DFT results

Formula, Case, Functional, Remark, Result
am-Al2O3 with a surface OH concentration of 7.2 per nm², "C atom (bonded to 2 H and 2 C; one of 2 alike) of intact adsorbed BuNH2, at a coverage of 0.90/nm²", HSE06 ΔSCF on r²SCAN+rVV10 geometries, "not checked against measurements; one small patch, and a learned potential made the glass; the surface is metastable, as it has a lower form", "core-level C 1s binding-energy shift (relative to C bonded to 2 H and 2 C in gaseous BuNH2, 1.52 and 1.52 Å from its heavy neighbours) -0.20 eV"
α-PbO2-type TiO2 with 2 Y for Ti and 2 F for O in 8 formula units, "lowest arrangement found, stress-free", DFT-LDA, the same calculation in r2SCAN+rVV10 missed its lab check; the rutile cell is partly reconstructed; the α-PbO2-type cell is partly reconstructed; these methods wrongly put other TiO2 phases below rutile; the α-PbO2-type cell's phonons weren't tested, ΔE_tot w.r.t. the rutile-type phase -223.0 meV per formula unit
a-In-Ga-O (cation ratio In:Ga = 3:1), "Ga atom (bonded to 5 O; 2.39 Å from the defect) at interstitial H (charge +1; as a hydroxyl; nearest metals Ga at 2.4 Å, In at 2.5 Å, Ga at 2.5 Å, In at 2.6 Å and In at 3.3 Å)", r2SCAN meta-GGA, "not checked against measurements; a learned potential made the glass; without the cell's charged background, about 0.2 eV higher per unit of positive charge; with the core hole its sign may differ", "initial-state Ga 1s core-level shift (CLS) from the mean Ga binding energy in the defect-free film -0.02 eV; Ga 1s binding energy shift without final-state effects, relative to the same atom in the absence of the defect 0.19 eV"
"initially pristine TiN (100), with 11.2 N per nm² replaced by O", A = 0.71 nm² per surface cell, RPBE//r²SCAN+rVV10, the slab may be too thin, WF 2.23 eV; work function change relative to the unmodified surface -0.40 eV